DFT results

| Crystal | Space group | Case | Theory | Remark | Magnetic moment of Re at the site nearest the fault plane [μB] | μ(Re) far from the fault [μB] |
|---|---|---|---|---|---|---|
| Ti | P6₃/mmc, no. 194 | rhenium on the titanium sublattice at the γus configuration for (101̄0) slip by 1/3[1̄21̄0] | r²SCAN | this method probably overstates the magnetism | 0.03 | 0.00 |